First-principles data

Ag2CdGeTe4 (I-4, No. 82), p-type transport by HSE06+SOC → maximum power factor per unit relaxation time (PF/τ) at 300 K 5.1 ×10¹⁰ W/(m K² s), maximum power factor per unit relaxation time (PF/τ) at 600 K 16 ×10¹⁰ W/(m K² s), maximum power factor per unit relaxation time (PF/τ) at 900 K 30 ×10¹⁰ W/(m K² s)
TlFeBr3 (Pnma) by r2SCAN+U+rVV10 → root-mean-square displacement of bromine atoms along a at 298 K 0.135 Å, Br rms displacement from equilibrium along b, ⟨u_b²⟩^(1/2), at 298 K 0.124 Å, √⟨u_c²⟩ of Br at 298 K 0.128 Å
BaSm2O4 (Pnma, No. 62), at a temperature of 300 K by DFT (r2SCAN) → median group velocity of heat-carrying phonons along the direction of highest thermal conductivity 1.9 km/s, median lifetime of heat-carrying phonons along the direction of highest thermal conductivity 5.3 ps
DyPt3B (P4mm, No. 99), conduction-band electrons by r2SCAN+SOC (remark: The undoped crystal's own electrons and holes change the coefficient by 10 μV/K or more up to 10²¹ per cm³ at 300 K, up to 10²¹ at 600 K and up to 10²¹ at 900 K, and the second set's often at heavier doping and lower temperature too. Those values hang on the overlap, and on giving electrons and holes the same relaxation time. r2SCAN can close a real gap. In the DFT code and without spin-orbit coupling, HSE06 gives these bands no gap) → Seebeck coefficient S at T = 300 K and doping concentration 1e+18 cm⁻³ -1 μV/K, Seebeck coefficient S at T = 300 K and doping concentration 1e+19 cm⁻³ -1 μV/K, Seebeck coefficient S at T = 300 K and doping concentration 1e+20 cm⁻³ -1 μV/K, Seebeck coefficient S at T = 300 K and doping concentration 1e+21 cm⁻³ -3 μV/K